PBEsol run on Ru (#194), Pd_Ru at the prismatic ⟨a⟩ edge dislocation, Burgers vector b = 1/3⟨11-20⟩, dislocation line ∥ [0001], glide plane (1-100), defect spacing along the line 8.5 Å finished: Pd nearest-neighbour distance in bulk = 2.66 Å, Löwdin partial charge of Pd in bulk material = 0.30 e